Calculated properties

gas-phase ligand exchange Ta((CH3)3CN)(N(CH3)2)3 + Al(CH3)2Cl → Ta((CH3)3CN)(N(CH3)2)2Cl + Al(N(CH3)2)(CH3)2 / ωB97X-D3(BJ) / Ta-Cl distance (new bond in the first product): 2.35 Å / Ta-Cl Mayer bond order (new bond in the first product): 1.00 / Hirshfeld charge on the Ta in the first product: 0.64 e / Al-N distance (new bond in the second product): 1.78 Å / Al-N Mayer bond order (new bond in the second product): 1.14 / Hirshfeld charge on the Al in the second product: 0.57 e